Calculated properties

K2LiLuF6 (space group Fm-3m); r2SCAN+rVV10; theoretical band gap 6.80 eV
AgCuF5 (space group P-1); HSE06; theoretical band gap 2.06 eV
Ni<sub>4</sub>Be<sub>3</sub>H (space group I-4m2, tetragonal); r2SCAN; volume 8.2 Å³ per atom
BaCu<sub>2</sub>O<sub>2</sub> (space group I-42d, tetragonal); r2SCAN; energy of formation -1.45 eV per atom